Simulation summary

Formula  Space group  System  Theory  ΔM_tot per vacancy [Bohr magnetons]
Ag2MgGeTe4  I-42m  neutral Ag vacancy  r2SCAN  0.00